Computed values

Task: estimate the MACE-MPA-0 (machine-learned potential) result for the (100) facet of Ti2PtPdSi2 [Pmn2_1, orthorhombic] (3.8 Å film).
Answer: surface formation energy 1.99 J/m²

Q: What does MACE-MPA-0 (machine-learned potential) give for the (010) facet of ordered In0.25Ga0.75P [Cm, monoclinic] (9.8 Å film)?
A: The surface formation energy is 0.65 J/m².

Task: estimate the vdW-DF-cx result for the (010) facet of NiCu2 [Immm, orthorhombic] (14.1 Å film) (remark: doubtful: it includes the strain energy of another functional's geometry).
Answer: surface formation energy 2.57 J/m²

Q: What does EAM (force field) give for the (11-20) facet of AuAg [R-3m, rhombohedral] (8.8 Å film)?
A: The surface formation energy is 1.13 J/m².

Q: What does MEAM (force field) give for the (110) facet of TiCo [Pm-3m, cubic] (8.3 Å film)?
A: The surface formation energy is 2.69 J/m².

Task: estimate the PBEsol result for the (110) facet of W (13.5 Å film).
Answer: surface formation energy 3.57 J/m²
Experiment gives W (Im-3m) a mean surface energy of 2.765 J/m².

Task: estimate the MACE-MPA-0 (machine-learned potential) result for the (100) facet of Sr4As2O [I4/mmm, tetragonal] (7.3 Å film).
Answer: surface formation energy 0.63 J/m²

Task: estimate the PBE result for the (100) facet of In2AlAs2Sb [Imm2, orthorhombic] (4.4 Å film).
Answer: surface formation energy 0.38 J/m²

Q: What does PBEsol+D3(BJ) give for the (0001) surface of LuOF [R-3m] (6.2 Å film)?
A: The surface formation energy is 1.55 J/m².

Q: What does PW91 give for the (100) facet of Ta2CN [Imm2, orthorhombic] (6.0 Å film) (remark: doubtful: it includes the strain energy of another functional's geometry)?
A: The surface formation energy is 3.02 J/m².

Q: What does SevenNet-0 (machine-learned potential) give for the (110) facet of L10 CoNi (8.6 Å film)?
A: The surface formation energy is 2.06 J/m².

Task: estimate the MACE-MPA-0 (machine-learned potential) result for the (10-10) facet of ZrSiC2 [P6_3mc, hexagonal] (14.6 Å film) (remark: doubtful: the cells may differ in a second way, such as a distortion that only some of them made, so their differences needn't come from the stated change).
Answer: surface formation energy 0.66 J/m²

Task: estimate the PBE result for the (010) facet of monoclinic TaTe2 [C2/m, monoclinic] (7.2 Å film) (remark: doubtful: it includes the strain energy of another functional's geometry).
Answer: surface formation energy 0.51 J/m²

Task: estimate the WC result for the (110) surface of TaNbC2 [P4/mmm] (8.9 Å film) (remark: doubtful: it includes the strain energy of another functional's geometry).
Answer: surface formation energy 1.76 J/m²

Q: What does PBEsol give for the (10-10) facet of Fe2Si [P-3m1, trigonal] (10.1 Å film)?
A: The surface formation energy is 2.59 J/m².

Q: What does PET-OMat-S (machine-learned potential) give for the (10-10) surface of AgAl [P-3m1] (10.3 Å film)?
A: The surface formation energy is 0.78 J/m².